DFT results

Q: What does r2SCAN give for Zr₄Rh₃Cu (space group Pmmm, No. 47)?
A: The width of the photon-energy range with hyperbolic dispersion is 0.00 eV and the average imaginary part of the interband relative permittivity (800–2500 nm) is 39.

Q: What does r2SCAN give for BaAu₂Al₃ (space group Cmcm, No. 63)?
A: The width of the photon-energy range with hyperbolic dispersion is 0.00 eV and the average imaginary part of the interband relative permittivity (800–2500 nm) is 30.

Q: What does r2SCAN give for Sr₂Ca₂Pd₁₅ (space group R3̄m, No. 166)?
A: The width of the photon-energy range with hyperbolic dispersion is 0.00 eV and the average imaginary part of the interband relative permittivity (800–2500 nm) is 40.

Q: What does r2SCAN give for La₂PdN (space group Cmcm, No. 63)?
A: The width of the photon-energy range with hyperbolic dispersion is 0.00 eV and the average imaginary part of the interband relative permittivity (800–2500 nm) is 18.

Task: estimate the r2SCAN result for Mg₆IrZn (space group I4/mmm, No. 139).
Answer: width of the photon-energy range with hyperbolic dispersion 0.00 eV and average imaginary part of the interband relative permittivity (800–2500 nm) 44

Q: What does r2SCAN give for Ca₃PtGa₃Sn₂ (space group P6̄2m, No. 189)?
A: The width of the photon-energy range with hyperbolic dispersion is 0.00 eV and the average imaginary part of the interband relative permittivity (800–2500 nm) is 26.

Task: estimate the r2SCAN result for Mg₄Pd₂In₃ (space group C2/m, No. 12).
Answer: width of the photon-energy range with hyperbolic dispersion 0.00 eV and average imaginary part of the interband relative permittivity (800–2500 nm) 45

Q: What does r2SCAN give for Sr₂GaSi₃ (space group Pmm2, No. 25)?
A: The width of the photon-energy range with hyperbolic dispersion is 0.00 eV and the average imaginary part of the interband relative permittivity (800–2500 nm) is 25.

Q: What does r2SCAN give for Sr4Pt2Ga3 (space group C2/m)?
A: The width of the photon-energy range with hyperbolic dispersion is 0.00 eV and the average imaginary part of the interband relative permittivity (800–2500 nm) is 36.

Task: estimate the r2SCAN result for Ta₄Nb₄Mo₃ (space group C2/m, No. 12).
Answer: width of the photon-energy range with hyperbolic dispersion 0.00 eV and average imaginary part of the interband relative permittivity (800–2500 nm) 35

Task: estimate the r2SCAN result for BaCa₂Ag₂ (space group I4/mmm, No. 139).
Answer: width of the photon-energy range with hyperbolic dispersion 0.00 eV and average imaginary part of the interband relative permittivity (800–2500 nm) 36

Task: estimate the r2SCAN result for SmNiGa₄ (space group Cmcm, No. 63).
Answer: width of the photon-energy range with hyperbolic dispersion 0.00 eV and average imaginary part of the interband relative permittivity (800–2500 nm) 45

Task: estimate the r2SCAN result for Y₅IrS₄ (space group I4/mmm, No. 139).
Answer: width of the photon-energy range with hyperbolic dispersion 0.00 eV and average imaginary part of the interband relative permittivity (800–2500 nm) 23

Task: estimate the r2SCAN result for LaCuSi₂ (space group Cmcm, No. 63).
Answer: width of the photon-energy range with hyperbolic dispersion 0.00 eV and average imaginary part of the interband relative permittivity (800–2500 nm) 36

Q: What does r2SCAN give for La₂Mg₃Pd₂Al (space group Cm, No. 8)?
A: The width of the photon-energy range with hyperbolic dispersion is 0.00 eV and the average imaginary part of the interband relative permittivity (800–2500 nm) is 37.

Task: estimate the r2SCAN result for Sr₂Cu₂Si (space group C2/c, No. 15).
Answer: width of the photon-energy range with hyperbolic dispersion 0.00 eV and average imaginary part of the interband relative permittivity (800–2500 nm) 36